DFT results

| Formula | Symmetry | Case | Method | Remark | Result | experiment |
|---|---|---|---|---|---|---|
| (0001) quartz-type GeO2 surface | - | film thickness 5.7 Å | r2SCAN | - | ⟨dNN⟩ 1.695 Å; slab thickness d between the centres of the outermost atoms 4.846 Å; minimum nearest-neighbour distance 1.629 Å | - |
| TiW3 | C2/m | - | PBEsol | - | formation energy per atom -0.1 eV/atom | - |
| TiGeSi2N4O2 | No. 1 | - | PBE | - | mass density 3.181 g/cm^3; ⟨dNN⟩ 1.715 Å; lattice parameter a 5.084 Å; lattice parameter b 5.513 Å; c 5.545 Å; mean Ge–neighbor distance (4 nearest neighbors) 1.833 Å | - |
| WC-type TaC | - | neutral H in an interstitial position (H_i), 36-atom supercell | LDA | - | maximum atomic displacement in the host lattice 0.045 Å | - |
| PbSeO3 | P21/m | - | LDA | - | electron effective mass 0.50 m₀ | - |
| (010) WHfO4 surface | No. 47 | film thickness 3.4 Å | r2SCAN | doubtful: it includes the strain energy of another functional's geometry | surface energy γ 1.4 J/m² | - |
| ordered Hf0.5Zr0.5O2 | No. 4 | N-on-O substitution (NO) (site 2 of 4), 12.5% N-doped | PBEsol | doubtful | highest spin magnetic moment among all atomic sites 0.493 Bohr magnetons | - |
| ordered Na0.5Li0.5Ta0.5Nb0.5O3 | No. 146 | - | PBEsol | - | direction-averaged hole mass mh (harmonic mean) 2.753 m₀; ΔE_mix vs. R3 NaLiTa2O6 and R3 NaLiNb2O6 1.898 meV per atom | - |
| CuAlTe2 | I-42d | (110) surface, 6.4 Å film | PBEsol | - | surface energy γ 0.4 J/m² | - |
| (110) CsCl-type AgLi surface | No. 221 | film thickness 8.8 Å | PBEsol | - | ⟨dNN⟩ 2.678 Å; slab thickness d between the centres of the outermost atoms 7.155 Å; minimum nearest-neighbour distance 2.633 Å | - |
| (100) alpha-cristobalite SiO2 surface | - | film thickness 7.6 Å | BKS (force field) | - | surface energy γ 1.8 J/m² | SiO2 (phase not stated): mean surface energy 0.2577 J/m² (powder, filler surface in air, sum of dispersion and polar components, gravimetric wetting measurement) |
| BN | - | Si-on-B substitution (SiB) in a sheet, 1/16 substitution | PBEsol | - | ionization energy 4.5 eV | - |
| GeSi2 | P3m1 | (11-20) surface, 7.8 Å film, hydrogen-capped | r2SCAN+rVV10 | - | conduction band minimum below the vacuum level 3.3 eV | - |
| CdHgSTe | R3m | - | PET-OMat-S (machine-learned potential) | without LO-TO splitting | highest phonon wavenumber at q = 0 (without LO–TO splitting) 240 1/cm | - |
| ScGe2SbSe5 | P3m1 | sheet, 2 layers | HSEsol | doubtful: the step to a band edge, which was taken from another method's bands, may not hold here | calculated bandgap energy 0.0 eV | - |
| Janus SnSSe | No. 156 | two-dimensional structure, 1L | LDA | - | electron effective mass 0.33 m₀ | - |
| SnAl7Se6S2 | No. 8 | long dopant–dopant distance | LDA | doubtful: it includes the strain energy of another functional's geometry | pair interaction energy (negative = attractive) 0.001 eV | - |
| luzonite-type In0.25Ga0.75As | - | neutral As monovacancy (VAs), 32-site supercell, all Δμ = 0 relative to the elemental phases | LDA | doubtful: it includes the strain energy of another functional's geometry | energy of formation 3.0 eV | - |
| (101) AuNa2 surface | No. 140 | film thickness 8.8 Å | PBEsol | - | surface energy γ 0.4 J/m² | - |
| ordered Ge0.7Si0.3 | No. 8 | Ga-on-Si substitution (GaSi) (site 2 of 3), 1/9 substitution | PET-OMat-S (machine-learned potential) | - | substitution energy E_sub 0.2 eV | - |
| (100) NbGaO4 surface | No. 119 | film thickness 3.8 Å | r2SCAN | - | ionization energy 8.2 eV | - |
| AlAs | - | - | GW (G₀W₀@PBEsol) | - | calculated bandgap energy 1.9 eV | band gap 2.23 eV |
| LiAu3 | Pm-3m | (111) surface, 4.6 Å film | revPBE | doubtful | electronic DOS in a window of about ±0.2 eV centered on the Fermi energy 0.201 states/eV per atom | - |
| (11-20) RhMo surface | No. 187 | film thickness 6.9 Å | PET-OMat-S (machine-learned potential) | - | surface energy γ 2.5 J/m² | - |
| In3Al2PAs4 | Cm | neutral P-on-As antisite (next to 1 Al and 3 In), 30-atom cell, from the pure elements | PET-OMat-S (machine-learned potential) | - | energy of formation -0.2 eV | - |
| ordered Mg0.5Cd0.5AlGaO4 | No. 44 | - | PBEsol+D3(BJ) | - | calculated bandgap energy 2.7 eV | - |
| (010) Cd4BeSe2Te3 surface | No. 8 | film thickness 4.3 Å | LAK | - | conduction band minimum below the vacuum level 3.3 eV | - |
| Bi3Ni4AsP4 | No. 1 | - | PET-OMat-S (machine-learned potential) | - | G_VRH 36.65 GPa; E_VRH 97.75 GPa; highest zone-center phonon frequency of the computed cell 336.0 1/cm; ΔE_mix vs. Pca21 NiAsP and Pca21 NiBiP 33.51 meV per atom | - |
| (110) β1-ZnNi surface | - | film thickness 7.7 Å | PBE | - | ⟨dNN⟩ 2.489 Å; slab thickness d between the centres of the outermost atoms 5.956 Å; minimum nearest-neighbour distance 2.448 Å | - |
| In3ScO6 | No. 146 | - | PBE | - | electron effective mass 0.26 m₀ | - |
| MoAlB | C2/c | Ga substituting for Al, 1 in 10 | PBEsol | - | electronic DOS in a window of about ±0.4 eV centered on the Fermi energy 0.237 states/eV per atom | - |
| ZnIn2Se4 | I-4 | neutral In vacancy (site 2 of 2), under -1% of biaxial strain in the (001) plane, 35-atom cell, from the pure elements | MACE-MPA-0 (machine-learned potential) | - | energy of formation 2.5 eV | - |